Calculated properties

According to r2SCAN with HSE06 band edges, a Si atom occupying an Al lattice site in monoclinic SrAlF$_5$ (space group P2$_1$/c) (Wyckoff position 4e at (0.3, 0.21, 0.66)) has a charge-state transition level (+1/-1) referenced to the VBM of 7.74 eV and a charge-state transition level (+1/-1) under the CBM of 2.08 eV.
According to r2SCAN+rVV10 with HSE06 band edges, O on Br's site in Hg2As3Br (space group C2/c) has a charge-state transition level (+1/-1) referenced to the VBM of 1.05 eV and a charge-state transition level (+1/-1) under the CBM of 0.41 eV.